First-principles data

Calculations on O vacancy with added F near the amorphous ZrO2/amorphous Al2O3 interface (depth in a-Al2O3 = 0.1 Å, relative to interface 1) with r²SCAN (remark: one site in one model; includes a wider rearrangement of the stack; a lower structure may be missing; not checked against measurements) yield a binding energy (positive if bound) relative to interstitial F 5.5 Å into the amorphous Al2O3 (Fermi level at the VBM of amorphous ZrO2) of 1.84 eV and a binding energy (positive if bound) relative to interstitial F 5.5 Å into the amorphous Al2O3 (Fermi level at mid-gap of amorphous ZrO2) of 1.84 eV.